Calculated properties

Task: estimate the r²SCAN molecular dynamics result for the Si primary knock-on atom (PKA) in cubic Si [Fd-3m, cubic] (144-atom simulation box at 0 K, one trajectory at recoil energy 20.6 eV, 4 bonded Si neighbours, knock-on along [-0.17 -0.23 1] at 39° to the direction towards one of them, Si atom 1.8 Å forward along the recoil axis and 1.5 Å off it).
Answer: potential energy over the perfect crystal's (at 37.35 fs) 10.95 eV, potential energy over the perfect crystal's (at 56.64 fs) 13.76 eV and potential energy over the perfect crystal's (at 84.35 fs) 16.97 eV